Formula, Space group, Case, Theory, Remark, Result, measured
BaNiPb2, Cmcm, -, r2SCAN, -, longest Ba–X distance (X = first-shell neighbor) 3.882 Å, -
BeCu2SiTeSe3, P1, -, r2SCAN, -, harmonic mean of the directional hole effective masses 0.320 m0, -
GePbSn2, I-42d, -, PBEsol, -, average volume per atom 32.9 A^3/atom, -
sodium iron trifluoride, Cmcm, -, WC, -, net magnetic moment μ 0.80 μB/atom, -
Cu3TiZr2, P4/mmm, -, HSE12s, -, average volume per atom 16.8 A^3/atom, -
Fe6N2NiPt, P4/mmm, P4/mmm order with 33% unlike pairs, r2SCAN, -, mass per unit volume 9.235 g/cm^3; ⟨dNN⟩ 2.057 Å, -
ordered In0.4Ga0.6As, Imm2, "+3% biaxial strain in the (001) plane, other dimensions held", WC, -, computed band gap Eg 0.00 eV, "In0.4Ga0.6As (alloy, F-43m): band gap 0.9 eV (polycrystal, direct, n-type, extrapolated to 0 K, optical absorption)"
C3H9Br2IS, C2/c, at 2 GPa, PET-MAD-S 1.6 (machine-learned potential), without LO-TO splitting, maximum zone-center phonon frequency (no LO-TO splitting) 3197 1/cm, -